compound, case, method, remark, molecular adsorption energy (negative if bound) [eV]
amorphous Si3N4 with 4.3 NH2 and 4.3 NH per nm², "butanal adsorbed, 1.16 nm² cell", HSE06-D3(BJ)//r²SCAN+rVV10, not checked against measurements; one patch of a glass that a learned potential made; the slab has a lower form, -0.74
"methylated amorphous SiO2 (a model of SiOCH), with 2.8 Si-CH3 and 1.4 OH per nm²", "MoO2Cl2 adsorbed on a full inhibitor layer of acetylacetone (enol) (bound by Hacac + OH* → C5H7O2* + H2O; 0.7 per nm²), 1.45 nm² cell", r²SCAN+rVV10, not checked against measurements; one patch of a glass that a learned potential made; the slab may have a lower form, -0.47